Calculated properties

## orthorhombic Mg5Sn2Ge2 in Cmce, #64
r2SCAN meta-GGA results
Ge–Ge nearest-neighbor distance: 2.51 angstrom
shortest Mg–Ge bond length: 2.72 angstrom
shortest Mg–Sn bond length: 2.93 angstrom